Compound	System	Theory	Remark	Result
the reaction SiBrCH3* → SiCH3* + Br* on Si-terminated tetragonal MoSi2(112)	-	optB88-vdW//rev-vdW-DF2	the same calculation in rev-vdW-DF2 missed its lab check	barrier height from the adsorbed reactant to the transition state 0.22 eV
the reaction H2* → 2 H* on Mo(110) precovered with 2.7 CH2CHCH2 per nm²	1.12 nm² cell	optB88-vdW//rev-vdW-DF2	the same calculation in rev-vdW-DF2 missed its lab check on clean surfaces' barriers	barrier height from the adsorbed reactant to the transition state 0.02 eV; reverse activation barrier from the separately adsorbed products 1.01 eV; energy of the activated complex relative to the reactant in the gas phase -0.33 eV; transition-state energy relative to that on the clean surface, both referenced to the gas phase -0.06 eV
reaction Co(tmeda)Cl2* → Co(CH3N(CH3)CH2CHN(CH3)CH3)Cl2* + H* on Al/Co-terminated CoAl(110)	tmeda: tetramethylethylenediamine	RPBE//rev-vdW-DF2	may include the slab's own magnetism	barrier height from the adsorbed reactant to the transition state 2.38 eV
the reaction Ir(CO)2* → Ir(CO)* + CO* on Ir(211)	-	r2SCAN+rVV10//rev-vdW-DF2	the same calculation in rev-vdW-DF2 missed its lab check	barrier height from the adsorbed reactant to the transition state 0.05 eV